Calculated properties

gaseous MgCl(OtBu)⁻, doublet, anion of: (tert-butoxo)chloromagnesium
functional: ωB97X-D3(BJ)
Hirshfeld charge of the magnesium atom: 0.07 e
Hirshfeld charge of the chlorine atom: -0.49 e
sum of Hirshfeld atomic charges over the tert-butoxido ligand: -0.58 e
Hirshfeld spin density on Mg: 0.90
Hirshfeld spin density on Cl: 0.05
spin population on t-BuO (Hirshfeld): 0.04

gaseous Mg(OEt)⁺, singlet, cation of: ethoxomagnesium
functional: ωB97X-D3(BJ)
Hirshfeld charge of the magnesium atom: 1.21 e
net Hirshfeld charge on the ethoxide ligand: -0.21 e

gaseous Mg(NEt2)(OH), name: (diethylamido)(hydroxo)magnesium
functional: ωB97X-D3(BJ)
Hirshfeld charge of the magnesium atom: 0.65 e
q_Hirshfeld(NEt2): -0.26 e
OH group charge (Hirshfeld): -0.40 e

gaseous MgEtCl, name: chloro(ethyl)magnesium
functional: ωB97X-D3(BJ)
Hirshfeld charge of the magnesium atom: 0.67 e
q_Hirshfeld(Et): -0.29 e
Hirshfeld charge of the chlorine atom: -0.38 e

gaseous Mg(SH)⁺, singlet, cation of: (sulfanyl)magnesium
functional: ωB97X-D3(BJ)
Hirshfeld charge of the magnesium atom: 1.09 e
net charge on the sulfhydryl group from Hirshfeld population analysis: -0.09 e

gaseous MgHEt⁺, doublet, cation of: ethylhydridomagnesium
functional: ωB97X-D3(BJ)
Hirshfeld charge of the magnesium atom: 0.80 e
Hirshfeld atomic charge of the terminal H on the Mg centre: -0.15 e
q_Hirshfeld(Et): 0.35 e
Hirshfeld spin density on Mg: 0.11
Hirshfeld spin population on the terminal H atom bonded to the central Mg: 0.06
Hirshfeld-integrated spin density on the ethyl moiety: 0.83

gaseous MgH(NEtMe)⁻, doublet, anion of: (ethylmethylamido)hydridomagnesium
functional: ωB97X-D3(BJ)
Hirshfeld charge of the magnesium atom: -0.10 e
Hirshfeld atomic charge of the terminal H on the Mg centre: -0.32 e
Hirshfeld charge of the ethylmethylamido group: -0.58 e
Hirshfeld spin density on Mg: 0.84
Hirshfeld spin population on the terminal H atom bonded to the central Mg: 0.06
Hirshfeld spin on the ethylmethylamide ligand: 0.10

gaseous MgF(OH), name: fluoro(hydroxo)magnesium
functional: ωB97X-D3(BJ)
Hirshfeld charge of the magnesium atom: 0.82 e
Hirshfeld charge of the fluorine atom: -0.44 e
OH group charge (Hirshfeld): -0.38 e

gaseous Mg(OH)(OMe)⁻, doublet, anion of: hydroxo(methoxo)magnesium
functional: ωB97X-D3(BJ)
Hirshfeld charge of the magnesium atom: 0.06 e
OH group charge (Hirshfeld): -0.49 e
q_Hirshfeld(OMe): -0.56 e
Hirshfeld spin density on Mg: 0.85
sum of Hirshfeld spin populations on O and H of the hydroxo ligand: 0.07
Hirshfeld spin population of the methoxide ligand: 0.09

gaseous Mg(OH)(OtBu), name: (tert-butoxo)(hydroxo)magnesium
functional: ωB97X-D3(BJ)
Hirshfeld charge of the magnesium atom: 0.78 e
OH group charge (Hirshfeld): -0.39 e
sum of Hirshfeld atomic charges over the tert-butoxido ligand: -0.39 e

gaseous Mg(OH)2, name: dihydroxomagnesium
functional: ωB97X-D3(BJ)
Hirshfeld charge of the magnesium atom: 0.78 e
charge on each hydroxyl ligand (Hirshfeld): -0.39 e

gaseous Mg(OAc)⁺, singlet, cation of: (acetato)magnesium
functional: ωB97X-D3(BJ)
Hirshfeld charge of the magnesium atom: 1.18 e
Hirshfeld charge on the acetato ligand: -0.18 e

gaseous MgCpBr⁻, doublet, anion of: bromo(cyclopentadienyl)magnesium
functional: ωB97X-D3(BJ)
Hirshfeld charge of the magnesium atom: 0.11 e
total Hirshfeld charge of the cyclopentadienyl group: -0.58 e
Hirshfeld charge of the bromine atom: -0.52 e
Hirshfeld spin density on Mg: 0.75
cyclopentadienyl ligand spin population from Hirshfeld analysis: 0.17
Hirshfeld spin density on Br: 0.08

gaseous Mg(NH2)⁻, singlet, anion of: amidomagnesium
functional: ωB97X-D3(BJ)
Hirshfeld charge of the magnesium atom: -0.49 e
net Hirshfeld charge on the amido (NH2) group: -0.51 e

gaseous MgCpH, name: (cyclopentadienyl)hydridomagnesium
functional: ωB97X-D3(BJ)
Hirshfeld charge of the magnesium atom: 0.49 e
total Hirshfeld charge of the cyclopentadienyl group: -0.24 e
Hirshfeld atomic charge of the terminal H on the Mg centre: -0.25 e

gaseous Mg(allyl)2, name: bis(allyl)magnesium
functional: ωB97X-D3(BJ)
Hirshfeld charge of the magnesium atom: 0.50 e
Hirshfeld charge on each allyl ligand: -0.25 e